Computed values

1. vacuum-separated Hf$_{0.5}$Zr$_{0.5}$O$_{2}$ (101) slab containing 8 cation planes and constructed from the non-centrosymmetric orthorhombic structure (space group Pca2_1), [001] polar axis, Hf and Zr on alternating atomic planes, coverage per 37 Å² of 1 NH$_{2}$⁻ (positive face) and 1 H⁺ (negative face): PBEsol on r2SCAN+rVV10 geometries (remark: not checked against measurements; sensitive to the arrangement of H) vacuum level step across the film (positive-polarization side minus negative-polarization side) 0.35 eV